Computed values

hexagonal gallium(III) sulfide | r2SCAN+D4 | E_f -0.9 eV atom⁻¹; vs experimental value: Ga2S3 (Cc): formation enthalpy = -516.3 kJ/mol, or -1.07 eV/atom (298 K)
KPbIrH6 (P3m1, #156) | r²SCAN | E_f -0.2 eV atom⁻¹